DFT results

Within evGW0@r²SCAN, magnesium hexafluorostannate (MgSnF6) (#148) is found to have a calculated energy gap of 10.61 eV.

CaPtPb2O6 (#65) (uniaxial [100] strain of +3%) was studied in DFT (r2SCAN), where its strain energy per atom equals 6.869 meV/atom and its uniaxial stress σ (positive in tension) equals 5.182 GPa.

Ti2InSi (P4/mmm) was studied in PET-OMat-S (machine-learned potential), where its lowest Γ-point phonon frequency excluding acoustic modes (imaginary reported as negative) equals 103.4 1/cm.

Rh6CuNiAl4 (#139) (biaxially strained by -1.5% in the (100) plane) was studied in hybrid DFT (HSE06), where its average volume per atom equals 12.7 Å³ per atom.